DFT results

Crystal	Theory	Remark	Intrinsic activation energy of the surface step, from the adsorbed reactant [eV]
loss of one F atom from adsorbed SiHF2 to the Mo(110) surface, leaving SiHF* and F*	rev-vdW-DF2	this method missed its lab check	0.48